Simulation summary

## MoCrSe6 (Fm-3m), on the lattice of MoCrS6
DFT (LDA) results
total magnetic moment per atom: 0.1 Bohr magnetons per atom